Simulation summary

| compound | system | functional | remark | energy relative to the polar orthorhombic Pca2_1 phase [meV per formula unit] |
|---|---|---|---|---|
| antipolar orthorhombic Pbca ZrO2 with cation fractions of 12.5% gadolinium and 12.5% niobium | zero pressure, one Zr24Gd4Nb4O64 SQS | HSE06 on r2SCAN+rVV10 geometries | not checked against measurements | 0.2 |